| Compound | Space group | Theory | Shear modulus [GPa] | Young's modulus [GPa] | Poisson ratio | Density [g/cm³] | Hydrostatic bulk modulus [GPa] | Universal anisotropy index |
|---|---|---|---|---|---|---|---|---|
| monoclinic SnHf3O8 | P2 | DFT-r2SCAN | 82.2 | 216 | 0.31 | 8.90 | 186 | 0.67 |
| Ca2Pd2Ga3 | C2/m | DFT-r2SCAN | 33.5 | 86.6 | 0.29 | 5.96 | 64.8 | 1.6 |
| Sn3AsP2 | I4/mmm | DFT-r2SCAN | 46.8 | 117 | 0.25 | 6.15 | 78.0 | 0.45 |
| monoclinic RuMgCa2O6 | C2/m | DFT-r2SCAN | 58.6 | 155 | 0.32 | 4.40 | 146 | 0.80 |